First-principles data

Compound; Symmetry; System; Theory; Remark; Result
TiNb₂Rh₃; P4/mmm; -; SevenNet-l3i5 (machine-learned potential); -; cell volume per atom 15.7 Å^3/atom
LuSeO₃F; P2₁/m; -; DFT-r2SCAN; -; cell volume per atom 16.0 Å^3/atom
Ge4SSeTe2; R3m; -1.5% biaxial strain in the (0001) plane, other dimensions held; HSE12s; -; theoretical energy gap 0.29 eV
MgCu2GeTe4; I-42m; +4.5% biaxial strain in the (001) plane; DFT-r2SCAN; without LO-TO splitting; ω_max(Γ) 233 cm-1
MgZn₂Se₃; Cmc2₁; -; r2SCAN-L; doubtful: it includes the strain energy of another functional's geometry; enthalpy of formation -0.98 eV/atom
TiCuAl₂; I4̄m2; -; HSEsol; -; cell volume per atom 14.5 Å^3/atom
ordered LaSe₀.₇₅S₀.₂₅At; Cm; -; HSE06+D3(BJ); -; B0 29 GPa
TiMoS₂Te₂; P3m1; -; rVV10; without LO-TO splitting; ω_max(Γ) 374 cm-1
HgPt₃Al₈; Pm3̄m; -; OFR2; -; theoretical energy gap 0.00 eV
TiAgB; Cmcm; under biaxial strain of -2.4% in the (100) plane; DFT-r2SCAN; -; cell volume per atom 12.3 Å^3/atom
Ti₃N₄ (titanium(IV) nitride); C2/m; -; TASK; -; reciprocal of the direction-averaged inverse hole effective mass 0.566 m_0
ordered Hg₀.₂Zn₀.₈S₀.₂Se₀.₈; R3m; under biaxial strain of -0.5% in the (101̄0) plane; DFT-HSE06; -; "theoretical min. direct gap 1.200 eV; energy relative to the unstrained structure 0.396 meV/atom; mean in-plane stress σ∥ (positive = tensile) -0.538 GPa"
CaSc2HfO6; R-3; -; DFT-r2SCAN; -; cell volume per atom 14.0 Å^3/atom
Ir₂AsPO₈; Imm2; -; rMS-RPBEl; -; magnetic moment per atom 0.02 μB/atom
LiN₃ (lithium azide); R3̄m; -; PBEsol+D3(BJ); -; cell volume per atom 10.5 Å^3/atom
pyrite-type SiO2; Pa-3; at 3 GPa; non-SCC DFTB (tight binding); -; frequency of the lowest Γ-point optical mode (negative values denote imaginary frequencies) 375.1 cm-1